monoclinic O$_2$Zr (P2$_1$/c), H-on-O substitution, threefold-coordinated O site, +1 charge state, free-carrier scattering neglected, defect concentration 1×10²⁰ cm⁻³, T = 300 K, RTA by HSE06 (partly with r2SCAN force constants) + T-matrix and Boltzmann transport (remark: the same calculation in r2SCAN missed its lab check on dopants that give free carriers; the defect's scattering is probably a little low; the host's anharmonic force constants fit less well than usual) → cutoff phonon mean free path for 50% accumulation of κ$_{lat}$ 26 nm
O-deficient antipolar orthorhombic (Pbca) Hf$_{0.5}$Zr$_{0.5}$O$_2$ with 1.56% of the O sites vacant, uncompensated, on a (001) polar-phase template at 0% epitaxial strain, in its own energetically favored orientation, one Hf$_{16}$Zr$_{16}$O$_{63}$ quasirandom configuration by GGA-PBEsol (remark: not checked against measurements) → smallest of the three pseudocubic lattice parameters 5.008 Å, intermediate pseudocubic lattice constant 5.034 Å, pseudocubic long-axis length 5.241 Å
2H-WSe2 (P63/mmc) with Re on 12.5% of the W sites (2.0×10²¹ cm⁻³), bulk layered crystal, periodic array of neutral dopants, at the undoped r2SCAN+rVV10 lattice, site symmetry mm2, no spin-orbit coupling by TASK on r2SCAN+rVV10 geometries (remark: not checked against measurements; another form is close in energy, and other methods may prefer it; its carriers are neither clearly free nor bound) → energy of the electron valley a fraction 0.25 from K toward H, referenced to the CBM, undoped host 0.096 eV, energy of the K valence-band valley below the valence-band maximum in the undoped host 0.222 eV, doping-induced change in the depth of the K valence valley below the VBM -0.114 eV
bare CoSi2(111), ending in a Si-Co-Si trilayer, ordered monolayer of the amine C8H19N (R-NH2 → RNH2*, R = octyl), molecules packed at 5.47 per nm², 2 to a cell by r2SCAN+rVV10 on rev-vdW-DF2 geometries (remark: this kind of calculation missed its lab check; such changes were mostly too negative; not every molecule is bonded to the surface) → change in work function after coating (Δφ) -2.80 eV